Computed values

Task: estimate the GGA-PBE result for Li3PTe4 (space group I-42m).
Answer: volume 30.0 Å³/atom

Q: What does PBE+D3(BJ) give for CuSbCl4 (space group C2/m)?
A: The volume is 24.5 Å³/atom.

Q: What does r²SCAN give for half-Heusler TaFeSb (space group F-43m)?
A: The volume is 17.3 Å³/atom.

Q: What does GGA-PBEsol give for Lu2YScO6 (space group R32) (under an applied pressure of 3 GPa)?
A: The volume is 12.9 Å³/atom.

Task: estimate the PET-OMAD-S+D3(BJ) (machine-learned potential) result for Cs2LuAgI6 (space group Fm-3m).
Answer: volume 38.8 Å³/atom

Q: What does MACE-MPA-0 (machine-learned potential) give for gadolinium dicarbide (space group I4/mmm) (remark: not the ground state)?
A: The volume is 14.6 Å³/atom.

Q: What does r²SCAN give for Sn4PbS2Te3 (space group I4mm)?
A: The volume is 30.5 Å³/atom.

Q: What does PET-OMAD-S (machine-learned potential) give for Si3C (space group R3m) ([0001] axis strained uniaxially by -2%)?
A: The volume is 14.5 Å³/atom.